Simulation summary

According to PBE0-D3(BJ), the gas-phase reaction CH3F → CH2F + H has a bond dissociation enthalpy at 298 K of 405.8 kJ/mol and a reaction entropy at 298 K and 1 bar of 122 J/(mol K).
At the scalar-relativistic r2SCAN level, the lithium–cadmium neutral-atom pair in isolation (lowest electronic state found, relative to the separate atoms) (remark: not checked against measurements) shows an interaction energy (0.1 Å apart) of 9665.1 eV, an interaction energy (0.125 Å apart) of 6659.3 eV, an interaction energy (0.15 Å apart) of 4837.7 eV, an interaction energy (0.2 Å apart) of 2866.8 eV, an interaction energy (0.25 Å apart) of 1854.8 eV and an interaction energy (0.3 Å apart) of 1239.9 eV.